Calculated properties

Ba2Sr2SbBiO (Cm, no. 8), 2 + 2 superlattice
functional: HSE06 hybrid DFT
calculated Eg: 1.4 eV

Al2MgSe4 (I-4, no. 82)
functional: HSE06 hybrid DFT
calculated Eg: 3.7 eV